Computed values

monoclinic Y$_2$SiO$_5$(10$\bar{1}$)/trigonal Te(10$\bar{1}$0) interface by r²SCAN+rVV10 -> work of separation 0.279 J/m², shortest distance across 2.71 Å, interface dipole 0.663 eV
F-43m ZnTe(110) on P63/mmc MoTe2(0001), fit 2 by r²SCAN+rVV10 -> work of separation 0.205 J/m², shortest distance across 3.74 Å, interface dipole -0.0292 eV
orthorhombic InVO$_4$(011)/orthorhombic Ta$_3$N$_5$(110) interface by r²SCAN+rVV10 -> work of separation 1.39 J/m², shortest distance across 2.06 Å, interface dipole 0.290 eV
cubic Tl2PtCl6(111) with a zircon-type ZrSiO4(100) overlayer by r²SCAN+rVV10 -> work of separation 0.536 J/m², shortest distance across 2.68 Å, interface dipole 0.299 eV
cubic Ar(111)/rhombohedral CaPtF$_6$(01$\bar{1}$2) interface, coincidence cell 3 by r²SCAN+rVV10 -> work of separation 0.0918 J/m², shortest distance across 3.15 Å, interface dipole -0.0247 eV
P6/mmm YSi2(10-11) on P-6m2 NbN(10-11) by r²SCAN+rVV10 -> work of separation 3.02 J/m², shortest distance across 2.58 Å, contact potential 0.519 eV
orthorhombic SrSnO$_3$(010)/cubic CaS(100) interface by r²SCAN+rVV10 -> work of separation 2.04 J/m², shortest distance across 2.40 Å, interface dipole -0.132 eV
hexagonal LaZn$_5$(11$\bar{2}$1)/orthorhombic Mg$_2$SiO$_4$(010) interface by r²SCAN+rVV10 (remark: this method failed a lab check: work of separation) -> work of separation 1.49 J/m²
cubic PrPt$_2$(110)/tetragonal TaRu(101) interface by r²SCAN+rVV10 -> work of separation 3.72 J/m², shortest distance across 2.47 Å, contact potential -1.29 eV
cubic HoRh(100)/orthorhombic Ba$_3$GeO(010) interface by r²SCAN+rVV10 (remark: this method failed a lab check: work of separation) -> work of separation 1.56 J/m²
I-42d CuAlSe2(110) on I-42d ZnGeAs2(110) by r²SCAN+rVV10 -> work of separation 1.37 J/m², shortest distance across 2.33 Å, interface dipole 0.0435 eV
Fm-3m ScAs(100) on Fm-3m VN(100) by r²SCAN+rVV10 -> work of separation 1.00 J/m², shortest distance across 2.31 Å, contact potential 0.571 eV
cubic ZrMo$_2$(110)/orthorhombic In$_4$Te$_3$(010) interface by r²SCAN+rVV10 (remark: this method failed a lab check: work of separation) -> work of separation 2.44 J/m²
cubic Co$_2$FeAl(111)/rhombohedral KSmS$_2$(0001) interface by r²SCAN+rVV10 (remark: this method failed a lab check: work of separation) -> work of separation 0.425 J/m²
cubic Al(110)/orthorhombic GeSe(100) interface, coincidence cell 2 by r²SCAN+rVV10 (remark: this method failed a lab check: work of separation) -> work of separation 0.782 J/m²
orthorhombic RbO(011)/cubic GeTe(110) interface, coincidence cell 2 by r²SCAN+rVV10 -> work of separation 0.330 J/m², shortest distance across 3.56 Å, interface dipole -2.46 eV